Task: estimate the HSE06 on r²SCAN geometries result for an O atom (bonded to 3 In and 1 Ga at 2.11 to 2.23 Å) in amorphous 3:2:1 indium-gallium-zinc oxide (defect-free, quenched sample 7) (remark: such values missed their lab check; a learned potential made the glass).
Answer: ¹⁷O quadrupole coupling C_Q (eQV_zz/h) -3.19 MHz

Q: What does r²SCAN with HSE06 band edges give for Mn on Ti's site in rhombohedral BaTiO3 (R3m) (remark: less sure for a partly filled d or f shell; a charge may not be stable; the host's gap is unsure; this method missed its lab check)?
A: The charge-state transition level (−/2−) referenced to the VBM is 2.50 eV and the charge-state transition level (−/2−) under the CBM is 1.46 eV.

Task: estimate the PBEsol on rescaled r²SCAN geometries result for (111) cleavage through a layer of substitutional Ta on Co sites in cobalt disilicide (Fm3̄m) (fluorite-type structure, 2.05 Ta per nm² or 1 per 4 primitive cells of the plane, neutral cell, cut between atomic planes 1.53 Å apart, with Si outermost on both sides) (remark: not checked against measurements).
Answer: change in rigid work of separation per Ta atom relative to the pure crystal -0.36 eV, maximum traction under rigid separation (estimated at the r2SCAN peak-traction opening) 28.5 GPa and peak traction change Δσ_max/σ_max,0 relative to the pure crystal (estimated at the r²SCAN peak opening) -2.3 %

Q: What does LAK on r²SCAN geometries give for the P63mc phase of AlN incorporating 3.0×10²¹ Te atoms per cm³ in place of 6.25% of its N atoms (periodic array of neutral dopants, at the undoped r2SCAN lattice, no spin-orbit coupling) (remark: not checked against measurements; the structure may be peculiar to so small a cell)?
A: The calculated average energy above EV of the second-lowest majority-spin defect band in the gap is 0.82 eV, the calculated bottom of the second-lowest majority-spin impurity band in the gap above the valence band edge is 0.15 eV, the calculated upper edge of the second-lowest majority-channel impurity band within the gap, above the valence-band edge is 1.36 eV, the occupation fraction of the 2nd-lowest majority-spin gap-state band is 100 %, the second-lowest majority-spin in-gap impurity-band weight on Te is 46 % and the fraction of the second-lowest majority-spin in-gap impurity band localized on the neighbors of Te is 12 %.

Task: estimate the DD-PBE0 on HSE06 geometries result for vanadium at the Si position neighboring a C monovacancy in 4H-silicon carbide (P6₃mc) (4H polytype, charge 0, spin 1/2, on the hexagonal site of C and the hexagonal site of Si, about Cs symmetry, nucleus: Si with 3 C at 1.88 to 1.93 Å, 2.72 Å from the atom with the most spin) (remark: the isotropic part lacks core polarization).
Answer: isotropic hyperfine interaction with the ²⁹Si nucleus 171 MHz and anisotropic part b of the silicon-29 hyperfine interaction (where A∥ = a + 2b) 17.0 MHz

Q: What does r²SCAN+rVV10 give for SiH₂I₂ on a Ge(100)-(2×1) slab whose dimers each hold one OH and one H, with all OH on the same side of the row (coverage 0.78 per nm², intact) (remark: not checked against measurements; at best metastable, as a reacted form is lower in r2SCAN+rVV10)?
A: The adsorption energy, defined as E(adsorbate/surface) − E(surface) − E(free adsorbate) is -0.65 eV.

Task: estimate the r²SCAN+rVV10 result for the reaction Nb-O + CH3OH → Nb-OCH3 + H-O of one molecule with one Nb-O bond in amorphous Nb2O5 (at one 2.15 Å bond picked as typical, with the attacked Nb bonded to 6 O, and the leaving O to 3 Nb at angles of 118° and 131° to the bond, at the transition state) (remark: a learned potential made the glass; other bonds change too; the attacked bond doesn't fully break).
Answer: Bader effective charge of the Nb being attacked 2.85 e, atoms-in-molecules (AIM) net charge of the leaving oxygen -1.30 e, partial charge (Bader) on the molecule's O -1.16 e and partial charge (Bader) on the transferred H 0.66 e

Q: What does optB88-vdW on rev-vdW-DF2 geometries give for an ordered monolayer of the phosphonic acid C10H6F17O3P (R-PO(OH)2 → RPO3H* + H*, R = 1H,1H,2H,2H-perfluorodecyl, H* on a surface anion) on bare rutile GeO2(110) (3.74 molecules per nm², 2 per cell) (remark: this kind of calculation missed its lab check; sensitive to the slab's thickness; such changes were mostly too negative; a proton has passed between the heads, so the equation gives their average form)?
A: The work function change upon coating (vacuum level shift, no band bending) is -0.68 eV.

Task: estimate the transition-state theory on HSE06-D3(BJ)//r²SCAN+rVV10 result for the etch step (*NH)2(*O)Si(OH) + HF(g) + NH3(g) → (*NH)(*O)SiF(OH) + *NH2 + NH3(g) (HF breaking the Si-N back bond, with NH3 as the proton's relay) on amorphous Si2N2O with 1.7 NH2, 3.4 OH and 3.4 NH per nm² (at the Si that starts bonded to O at 1.62, O at 1.66, N at 1.70 and N at 1.73 Å, whose 1.73 Å bond breaks, 1.18 nm² cell) (remark: r2SCAN+rVV10 missed its lab check on barriers; a higher saddle may lie on the way; a proton is already shared or passed in the adsorbed state; its edge-sharing tetrahedra may be unusually reactive; one patch of a glass that a learned potential made; one site of one small amorphous model; the surface is metastable, as it has a lower form).
Answer: log₁₀[k(25 °C)/s⁻¹] for reaction from the adsorbed complex -8.2, log₁₀[k(250 °C)/s⁻¹] for reaction from the adsorbed complex 0.9 and log₁₀[k(600 °C)/s⁻¹] for reaction from the adsorbed complex 5.7

Q: What does rev-vdW-DF2 give for cleavage of Al(CH₃)Cl₂* into Al(CH₃)Cl* + Cl* on a D0₂₃ ZrAl₃(110) slab terminated by Al?
A: The r(Al···Cl) of the scissile bond in the transition structure is 3.16 Å, the magnitude of the imaginary frequency at the transition state in the rigid-slab approximation is 70 1/cm, the net charge on the adsorbate at the saddle point (Bader partitioning) is -1.28 e and the zero-point vibrational energy correction to the forward reaction barrier is -0.01 eV.

Q: What does r²SCAN+rVV10 on rescaled rev-vdW-DF2 geometries give for subsurface interstitial C under the ferromagnetic Co(0001) surface (2.1 C atoms/nm², most stable site up to 2.15 Å deep) (remark: the same calculation in rev-vdW-DF2 missed its lab check on pure metals)?
A: The absorption energy (μ_C = E(CH₄) − 2 E(H₂), gas-phase references, exothermic negative) is 2.59 eV and the energy referenced to carbon adsorbed on the surface is 0.06 eV.

Q: What does r2SCAN give for Al on Zr's site next to Ge on Zr's site in monoclinic ZrO2 (P21/c) (charge -3)?
A: The Bader effective charge of an individual O atom at a distance of 4.2 Å from the defect center is -1.32 e and the Bader effective charge of an individual O atom at a distance of 4.5 Å from the defect center is -1.33 e.

Q: What does r2SCAN give for O on P's site next to O on P's site in zinc-blende InP (F-43m) (charge 0, C2v symmetry, local vibrational mode: the 2nd highest of 5, shared by the defect's O and O)?
A: The wave number within the harmonic approximation is 393 1/cm, the vibrational wavenumber in the harmonic approximation using a cell with 64 sites and a single k point is 393 1/cm and the ω_harm (¹⁸O substituted for ¹⁶O at both defect O atoms) is 372 1/cm.

Q: What does HSE06 on r²SCAN geometries give for BAs (F-43m) with Sn on 3.12% of the B sites (1.1×10²¹ cm⁻³) (periodic array of neutral dopants, at the undoped r2SCAN lattice, no spin-orbit coupling) (remark: this method missed its lab check)?
A: The calculated dopant-induced band-gap change ΔEg between host-derived band edges is -0.141 eV.

Q: What does PBEsol ΔSCF on r²SCAN+rVV10 geometries give for a C atom (in C2H5; bonded to 3 H and C) of the adsorbed product of the step ZnEt2 → ZnEt* + Et* on bare Ni(111) (coverage 1.20 per nm²) (remark: not checked against measurements; the product may have lower forms)?
A: The C 1s CLS (reference: C bonded to 3 H and C in gas-phase Et2Zn, work function φ of the adsorbate-free surface added) is -0.85 eV.

Task: estimate the RPBE//r²SCAN+rVV10 result for the reaction O-H* + O-TiCl3* → (O)2TiCl2* + HCl (later ligand exchange; following O-H* + TiCl4 → O-TiCl3* + HCl; the grafted Ti is bonded to one O and two OH of the surface) on hydroxylated h-La₂O₃(0001) with 10.0 OH/nm² (1.20 nm² cell) (remark: r2SCAN+rVV10 missed its lab check on barriers; no saddle was found).
Answer: Ea 0.64 eV

Task: estimate the CCSD(T)//ωB97X-D3(BJ) result for the gas-phase ion-pair formation e⁻ + Rh(dmae) → Rh⁻ + dmae⁺ (rearranged) + e⁻ (dmae: 2-dimethylaminoethoxo) (remark: not checked against measurements; a ground state's spin is unsure; an atom's spin-orbit lowering may be too small).
Answer: thermochemical reaction threshold ΔE(0 K) 6.95 eV

Task: estimate the r²SCAN+rVV10 result for a surface O atom (bonded to Hf, and to Mo of the adsorbate; 0.7 Å above the adsorbate-free surface's top heavy atom) beside reacted MoF6 (split into F5Mo (on O) and F (on Hf)) on aminated monoclinic HfO2(001), with 3.8 bridging NH2 and 3.8 bridging OH per nm² (coverage 0.95 per nm²) (remark: the surface is metastable, as it has a lower form; other products may be lower).
Answer: internuclear distance of the oxygen-hafnium bond 2.20 Å and O–Mo(ads) bond length 1.74 Å

Q: What does r2SCAN give for the F_O-Hᵢ associate in α-tin monoxide (P4/nmm) (charge +2, C1 symmetry, atom: the defect's H, with 1 O as neighbours)?
A: The Einstein wavenumber ν̃_E in the stiffest direction with the remaining atoms held fixed is 3242 1/cm, the single-atom vibrational frequency along the axis of intermediate stiffness with all other atoms frozen is 986 1/cm and the single-atom vibrational frequency in the softest direction with all other atoms frozen is 786 1/cm.

Task: estimate the PBEsol result for randomly placed Cu atoms on Al sites in Al3Sc (Pm-3m) (12.0 per 100 lattice sites, or 16% of the Al sites).
Answer: minimum Cu–Cu nearest-neighbor distance 2.78 Å, shortest Cu–Sc distance 2.76 Å, shortest Cu–Al distance 2.65 Å, minimum Sc–Sc nearest-neighbor distance 3.92 Å, shortest Sc–Al distance 2.76 Å and minimum Al–Al nearest-neighbor distance 2.72 Å

Q: What does LDA give for Y,Cl-codoped polar orthorhombic ZrO₂ (Pca2₁) with Y on 3.12% of cation sites and Cl on 1.56% of anion sites (stress-free, one quasi-random Zr31YO63Cl cell) (remark: not checked against measurements)?
A: The cell parameter a is 5.236 Å, the b is 5.041 Å and the lattice parameter c is 5.048 Å.

Q: What does r2SCAN give for Rh on Ti's site in Ti2AlN (P63/mmc)?
A: The net Bader charge of rhodium is -1.75 e, the atomic magnetic moment of rhodium is 0 Bohr magnetons, the relaxation volume ΔV_rel is -0.5 Å³, the d_min(Rh-N) is 2.38 Å, the d_min(Rh-Al) is 2.52 Å and the d_min(Rh-Ti) is 2.99 Å.

Q: What does r2SCAN give for an O atom (bonded to 3 Ga at 1.84 to 1.93 Å) (the lower in coupling of 2 such) in amorphous Ga-Zn oxide (Ga:Zn = 2:1) (defect-free, quenched sample 5) (remark: such values missed their lab check; a learned potential made the glass)?
A: The ¹⁷O quadrupole coupling C_Q (eQV_zz/h) is 5.31 MHz and the quadrupole asymmetry parameter η is 0.13.

Task: estimate the r2SCAN result for a Ga atom (bonded to 6 O; 3.05 Å from the defect) at an O vacancy holding one H (charge +1; as H on metal; the missing O was bonded to 3 Ga; nearest metals Ga at 1.9 Å, Ga at 2.1 Å, Ga at 2.1 Å, Ga at 3.0 Å and Ga at 3.2 Å) in am-Ga₂O₃ (remark: such values missed their lab check; a learned potential made the glass).
Answer: ⁷¹Ga QCC (C_Q) 13.4 MHz and quadrupole asymmetry parameter η 0.27

Q: What does HSE06 on r²SCAN geometries give for an O atom (bonded to 3 In and 1 Zn; 3.80 Å from the defect) at an O vacancy with one H 3.0 Å away (charge -1; as H on metal; the missing O was bonded to 2 Ga and 1 Zn; the metals nearest to the vacant site are Zn at 1.8 Å, In at 2.0 Å, In at 2.5 Å, Ga at 3.3 Å and Ga at 3.5 Å) in amorphous 2:3:1 indium-gallium-zinc oxide (remark: such values missed their lab check; a learned potential made the glass; metals trap two of the electrons, and in HSE06 such forms are almost never as stable as charge +1; includes a lasting rearrangement of the glass)?
A: The ¹⁷O quadrupole coupling C_Q (eQV_zz/h) is 3.62 MHz.

Task: estimate the optB88-vdW//rev-vdW-DF2 result for Al(dmap) adsorbed on Al/Cu-terminated η2-CuAl(001) (axes b < c < a) (dmap: 1-dimethylamino-2-propoxide) (remark: the same calculation in rev-vdW-DF2 missed its lab check).
Answer: ΔE_form, energy zero set by solid Al and CH₄, H₂O, NH₃ and H₂ gases 1.72 eV

Task: estimate the LAK on r²SCAN geometries result for a Zn atom (neighbours O at 1.91, 1.92, 2.06 and 2.06 Å; nearest metal Ga at 2.86 Å; 6.32 Å from the defect) at an O vacancy holding one H (charge 0; as H on metal; the missing O was bonded to 2 Ga and 2 Zn; nearest metals Ga at 1.8 Å, Zn at 1.8 Å, Zn at 2.5 Å, Ga at 2.6 Å and Zn at 3.3 Å) in amorphous In-Ga-Zn oxide (In:Ga:Zn = 1:1:4) (remark: not checked against measurements; a learned potential made the glass; it may ionize in a larger cell; the isotropic part lacks core polarization; this form is never the stable one in HSE06).
Answer: ⁶⁷Zn isotropic hf coupling 14.5 MHz, ⁶⁷Zn HFC tensor principal value of least magnitude 14.0 MHz, intermediate-magnitude principal component of the zinc-67 hyperfine interaction 14.2 MHz and ⁶⁷Zn hyperfine principal value (largest in magnitude) 15.4 MHz

Task: estimate the r²SCAN+rVV10//rev-vdW-DF2 result for the surface reaction HCOOH(ads) → CHOH(ads) + O(ads) on Cp-covered Ru(101̄5) (1.8 Cp nm⁻²) (1.69 nm² cell) (remark: the same calculation in rev-vdW-DF2 missed its lab check on clean surfaces' barriers; any barrier to entering the layer is left out).
Answer: ETS relative to the gas-phase reactant -0.60 eV

Task: estimate the rev-vdW-DF2 result for CHCCO adsorbed on Rh(100) (remark: this method missed its lab check).
Answer: formation energy relative to CH₄(g), H₂O(g) and H₂(g) 3.37 eV

Task: estimate the harmonic transition-state theory on optB88-vdW//rev-vdW-DF2 result for TaF(ad) → Ta(ad) + F(ad) on the Al-terminated Al₃Ta(110) slab pre-dosed with 9.3 C per nm² (1.4 nm² cell) (remark: the same calculation in rev-vdW-DF2 missed its lab check on clean surfaces' barriers; the surface itself rearranges; the layer rearranges into a lower form than its reference; an adsorbed state may be short-lived; the layer has a lower arrangement that the search missed; the barrier may be too high, as the path starts above the reactants' lowest state; the saddle has no imaginary mode on a rigid slab; counts from the reactant's rearranged layer; the top may be too high, as its layer is in a higher form than the reactant's; the search may have missed a lower arrangement of the layer; may include a further rebuilding of the surface; the barrier may be too low, as DFT didn't follow the whole path).
Answer: log10 of the forward rate constant in s⁻¹ at 200 °C -4.7, log10 of the forward rate constant in s⁻¹ at 300 °C -1.7 and log10 of the forward rate constant in s⁻¹ at 400 °C 0.4

Task: estimate the r2SCAN result for Ru at the coincidence interface of Rh(111) with β-Si3N4(0001) (one solute atom per 1.56 nm², matched at 25:3 surface cells, rotated by 30°, Si3N4 strained by 2% and 2%) (remark: this method missed its lab check; an idealized interface, with no sites tried inside the Si3N4; the host has moments that may be an artifact; the fracture surfaces are metastable; includes a transfer of charge that parted faces wouldn't have).
Answer: Rice-Wang change in work of separation per solute atom, solute on the Si₃N₄ fracture surface (negative if embrittling) 1.44 eV and change in ideal work of separation per unit area on solute segregation, solute remaining on the Si₃N₄ surface 0.15 J/m^2

Task: estimate the detailed balance with unit sticking on rev-vdW-DF2 result for SiBr2 adsorbed on Sc/Si-terminated ScSi(010) (axes c < a < b) (remark: this method missed its lab check on binding energies).
Answer: log10 of the rate constant for desorption in s⁻¹ at 200 °C -19.0, log10 of the rate constant for desorption in s⁻¹ at 300 °C -12.8 and log10 of the rate constant for desorption in s⁻¹ at 400 °C -8.5